Calculated properties

1. orthorhombic La2Cu (Cmcm): r2SCAN ε_2 at 0.5 eV excluding the intraband (Drude) term 84, ε_2 at 0.75 eV excluding the intraband (Drude) term 55, ε_2 at 1 eV excluding the intraband (Drude) term 42, ε_2 at 1.25 eV excluding the intraband (Drude) term 34, ε_2 at 1.5 eV excluding the intraband (Drude) term 29, ε_2 at 2 eV excluding the intraband (Drude) term 19
2. orthorhombic Y2Ni2Cu (Immm): r2SCAN ε_2 at 3 eV excluding the intraband (Drude) term 13, ε_2 at 5 eV excluding the intraband (Drude) term 5.6
3. tetragonal Ca3AgGa2 (P4/mmm): r2SCAN ε_2 at 0.5 eV excluding the intraband (Drude) term 41, ε_2 at 0.75 eV excluding the intraband (Drude) term 44, ε_2 at 1 eV excluding the intraband (Drude) term 18, ε_2 at 1.25 eV excluding the intraband (Drude) term 17, ε_2 at 1.5 eV excluding the intraband (Drude) term 12, ε_2 at 2 eV excluding the intraband (Drude) term 7.9
4. B19 WIr: r2SCAN ε_2 at 0.5 eV excluding the intraband (Drude) term 17, ε_2 at 0.75 eV excluding the intraband (Drude) term 16, ε_2 at 1 eV excluding the intraband (Drude) term 19, ε_2 at 1.25 eV excluding the intraband (Drude) term 21, ε_2 at 1.5 eV excluding the intraband (Drude) term 21, ε_2 at 2 eV excluding the intraband (Drude) term 18
5. Mg8NiIn2 (Immm): r2SCAN ε_2 at 3 eV excluding the intraband (Drude) term 10, ε_2 at 5 eV excluding the intraband (Drude) term 1.8
6. SrCaB12 (Fm-3m): r2SCAN ε_2 at 0.5 eV excluding the intraband (Drude) term 0.00, ε_2 at 0.75 eV excluding the intraband (Drude) term 0.00, ε_2 at 1 eV excluding the intraband (Drude) term 0.01, ε_2 at 1.25 eV excluding the intraband (Drude) term 0.02, ε_2 at 1.5 eV excluding the intraband (Drude) term 0.03, ε_2 at 2 eV excluding the intraband (Drude) term 0.16
7. filled beta-Mn-type Mo3Pd2N: r2SCAN ε_2 at 0.5 eV excluding the intraband (Drude) term 127, ε_2 at 0.75 eV excluding the intraband (Drude) term 68, ε_2 at 1 eV excluding the intraband (Drude) term 71, ε_2 at 1.25 eV excluding the intraband (Drude) term 55, ε_2 at 1.5 eV excluding the intraband (Drude) term 47, ε_2 at 2 eV excluding the intraband (Drude) term 43
8. trigonal Zr3CBiN (P-3m1): r2SCAN ε_2 at 3 eV excluding the intraband (Drude) term 10, ε_2 at 5 eV excluding the intraband (Drude) term 9.2
9. tetragonal BaPd2Bi2 (I4/mmm): r2SCAN+rVV10 ε_2 at 3 eV excluding the intraband (Drude) term 7.6, ε_2 at 5 eV excluding the intraband (Drude) term 8.8
10. Ni3Co3Se8 (R-3m): r2SCAN ε_2 at 0.5 eV excluding the intraband (Drude) term 62, ε_2 at 0.75 eV excluding the intraband (Drude) term 35, ε_2 at 1 eV excluding the intraband (Drude) term 24, ε_2 at 1.25 eV excluding the intraband (Drude) term 20, ε_2 at 1.5 eV excluding the intraband (Drude) term 22, ε_2 at 2 eV excluding the intraband (Drude) term 19
11. monoclinic Zr3InN (C2/m): r2SCAN ε_2 at 3 eV excluding the intraband (Drude) term 15, ε_2 at 5 eV excluding the intraband (Drude) term 8.7
12. rhombohedral Ca2Cu3Si (R-3m): r2SCAN ε_2 at 0.5 eV excluding the intraband (Drude) term 100, ε_2 at 0.75 eV excluding the intraband (Drude) term 52, ε_2 at 1 eV excluding the intraband (Drude) term 41, ε_2 at 1.25 eV excluding the intraband (Drude) term 24, ε_2 at 1.5 eV excluding the intraband (Drude) term 16, ε_2 at 2 eV excluding the intraband (Drude) term 11